DFT results

Within PET-OMat-S (machine-learned potential), AlRu4Ge5 (Amm2) (remark: doubtful: the cell and its end members may not have kept one structure) is found to have an E_mix (ref. Ru2Al3 and Ru2Ge3, both I4/mmm) of -9.136 meV atom⁻¹.